[DFT-PBEsol] Sr₃VN₃ in P6₃/m, hexagonal: volume per atom = 19.2 A^3/atom
[r²SCANh] Li3TaS4 in I-42m: computed E_gap = 3.81 eV
[DFT-PBE] Ir₄PbB₄ in P4₂/n, tetragonal: bulk modulus = 219 GPa
[DFT-r2SCAN] URh₂Si₂ in I4/mmm, tetragonal: E_form = -0.98 eV per atom